Computed values

orthorhombic Hf4In intermetallic [Immm, orthorhombic] was studied in DFT (r2SCAN), where its density of states within about 0.4 eV of the Fermi level equals 0.892 states/eV per atom and its highest zone-centre vibration of the computed cell equals 153.4 cm⁻¹.
Within SCAN+rVV10, Cs2TaF4 [Fmmm] is found to have a density of states within about 0.4 eV of the Fermi level of 0.742 states/eV per atom.
monoclinic LiNiO2 (lithium nickel oxide) [P21/c, monoclinic] was studied in DFT (PBEsol), where its density of states within about 0.4 eV of the Fermi level equals 0.278 states/eV per atom, its shear modulus (Hill average) equals 70.05 GPa, its Young's modulus (Hill average) equals 178.6 GPa, its highest zone-centre vibration of the computed cell equals 563.9 cm⁻¹, its largest spin moment on one atom equals 0.719 μB and its Poisson's ratio (Hill average) equals 0.274.
Within DFT (PBEsol), In4NSb3 [Pmm2] is found to have a density of states within about 0.4 eV of the Fermi level of 0.199 states/eV per atom.
tetragonal Ba2Sr2InGa3Al4 [I4mm, tetragonal] (+1.5% shear strain between [110] and [001]) was studied in DFT (PBEsol), where its density of states within about 0.4 eV of the Fermi level equals 0.367 states/eV per atom, its energy relative to the unstrained cell equals 0.465 meV/atom and its shear stress equals 0.372 GPa.
orthorhombic TiC (titanium carbide) [Immm, orthorhombic] (on the lattice of TiB) was studied in DFT (PBEsol), where its density of states within about 0.4 eV of the Fermi level equals 0.169 states/eV per atom.
Within DFT (r2SCAN), hexagonal Ti2NbC2Si [P-6m2, hexagonal] is found to have a density of states within about 0.4 eV of the Fermi level of 0.367 states/eV per atom.
Within PBEsol+D3(BJ), NiAs-type AlAs (remark: doubtful) is found to have a density of states within about 0.4 eV of the Fermi level of 0.264 states/eV per atom.
Within hybrid DFT (HSE06), tetragonal CuAu2AsSe4 [I-42m, tetragonal] is found to have a density of states within about 0.4 eV of the Fermi level of 0.116 states/eV per atom and a highest zone-centre vibration of the computed cell of 253.1 cm⁻¹.
monoclinic HfZr2B2 (hafnium zirconium boride) [C2/m, monoclinic] was studied in hybrid DFT (HSE06), where its density of states within about 0.4 eV of the Fermi level equals 0.398 states/eV per atom and its highest zone-centre vibration of the computed cell equals 584.6 cm⁻¹.
Within r²SCAN+D3(BJ)+SOC, tetragonal Mo2Si (molybdenum silicide) [I4/mcm, tetragonal] is found to have a density of states within about 0.4 eV of the Fermi level of 0.681 states/eV per atom.
cubic Nb6InBi intermetallic [Pm-3, cubic] was studied in DFT (r2SCAN), where its density of states within about 0.4 eV of the Fermi level equals 1.070 states/eV per atom, its highest zone-centre vibration of the computed cell equals 197.0 cm⁻¹ and its energy of mixing from Nb3In and Nb3Bi in the Pm-3n structure equals 6.107 meV/atom.
Within rev-vdW-DF2, orthorhombic Mn2Al intermetallic [Fmmm, orthorhombic] is found to have a density of states within about 0.4 eV of the Fermi level of 0.847 states/eV per atom.
tetragonal NbAg4 intermetallic [I4/m, tetragonal] was studied in DFT (r2SCAN), where its density of states within about 0.4 eV of the Fermi level equals 0.769 states/eV per atom and its highest zone-centre vibration of the computed cell equals 180.3 cm⁻¹.
Within r²SCAN+SOC, Si2GeC [C2/m] is found to have a density of states within about 0.4 eV of the Fermi level of 0.097 states/eV per atom.
Within AM05, MoRuRhSi [I4/mmm] is found to have a density of states within about 0.4 eV of the Fermi level of 0.420 states/eV per atom.
Within DFT (PBEsol), orthorhombic Sr4Ir2Pt2CN3 [Fmmm, orthorhombic] is found to have a density of states within about 0.4 eV of the Fermi level of 0.301 states/eV per atom, a shear modulus (Hill average) of 53.21 GPa, a Young's modulus (Hill average) of 137.8 GPa, a highest zone-centre vibration of the computed cell of 977.7 cm⁻¹, a Poisson's ratio (Hill average) of 0.295 and a longitudinal speed of sound in a polycrystal of 4.552 km/s.
tetragonal Mg4Nb2Pd3Au3 intermetallic [I4/mmm, tetragonal] was studied in DFT (r2SCAN), where its density of states within about 0.4 eV of the Fermi level equals 0.497 states/eV per atom and its highest zone-centre vibration of the computed cell equals 327.5 cm⁻¹.
tetragonal MnCo4 intermetallic [I4/m, tetragonal] was studied in DFT (LDA) (remark: doubtful), where its density of states within about 0.4 eV of the Fermi level equals 1.653 states/eV per atom, its spin polarisation near the Fermi level equals -12.20 % and its largest spin moment on one atom equals 1.220 μB.
Within SCAN+rVV10, YRhSi [P4/nmm] is found to have a density of states within about 0.4 eV of the Fermi level of 0.576 states/eV per atom.
Within BLYP, orthorhombic VRuCoPt intermetallic [Pmmm, orthorhombic] is found to have a density of states within about 0.4 eV of the Fermi level of 0.883 states/eV per atom.
tetragonal BaFeRhP2 (barium iron rhodium phosphide) [I-4m2, tetragonal] was studied in hybrid DFT (HSE06), where its density of states within about 0.4 eV of the Fermi level equals 0.291 states/eV per atom.
Within AM05, orthorhombic CrFePd8Au2 intermetallic [Fmmm, orthorhombic] (remark: not the ground state) is found to have a density of states within about 0.4 eV of the Fermi level of 1.098 states/eV per atom, a spin polarisation near the Fermi level of 7.51 % and a largest spin moment on one atom of 3.368 μB.
cubic CuCd2 intermetallic [Fm-3m, cubic] was studied in hybrid DFT (HSE06), where its density of states within about 0.4 eV of the Fermi level equals 0.335 states/eV per atom and its highest zone-centre vibration of the computed cell equals 166.2 cm⁻¹.
tetragonal Sc4HfTaCo6 intermetallic [I4/mmm, tetragonal] was studied in vdW-DF2, where its density of states within about 0.4 eV of the Fermi level equals 0.715 states/eV per atom, its spin polarisation near the Fermi level equals 13.28 % and its largest spin moment on one atom equals 0.713 μB.
Ge3P4 [Fd-3m] was studied in DFT (LDA), where its density of states within about 0.4 eV of the Fermi level equals 0.507 states/eV per atom.
tetragonal Ag4O3 (silver oxide) [I41/amd, tetragonal] was studied in HISS, where its density of states within about 0.4 eV of the Fermi level equals 0.298 states/eV per atom.
Within DFT (r2SCAN), triclinic TaNbW2Mo8 intermetallic [P-1, triclinic] is found to have a density of states within about 0.4 eV of the Fermi level of 0.475 states/eV per atom.
orthorhombic LaNiMnGe2 (lanthanum nickel manganese germanide) [F222, orthorhombic] was studied in HISS, where its density of states within about 0.4 eV of the Fermi level equals 0.248 states/eV per atom, its spin polarisation near the Fermi level equals 7.73 % and its largest spin moment on one atom equals 4.284 μB.
Within rVV10, MnNiTe4 [P2/m] is found to have a density of states within about 0.4 eV of the Fermi level of 0.647 states/eV per atom, a spin polarisation near the Fermi level of -14.38 %, a highest zone-centre vibration of the computed cell of 221.2 cm⁻¹ and a largest spin moment on one atom of 2.875 μB.
Within BEEF-vdW, orthorhombic Hf3Ru6In2Ga intermetallic [Immm, orthorhombic] is found to have a density of states within about 0.4 eV of the Fermi level of 0.943 states/eV per atom and an energy of mixing from HfRu2In and HfRu2Ga in the Fm-3m structure of 6.530 meV/atom.
tetragonal Ga2PN [P4/mmm, tetragonal] was studied in DFT (PBEsol), where its density of states within about 0.4 eV of the Fermi level equals 0.390 states/eV per atom.